crystal & symmetry & system & method & remark & theoretical bandgap energy [eV] \\
\hline
monoclinic GaAl$_3$S$_4$Te$_2$ & Cm & - & PBEsol & - & 0.0 \\
NbMo2Se4Te2 & P-6m2 & - & HSE12 & - & 0.0 \\
2H-NiSrO$_3$ & - & under 6 GPa & HSE06 & - & 3.0 \\
cubic Au$_7$Co & Fm$\bar{3}$m & - & WC & not the ground state & 0.0 \\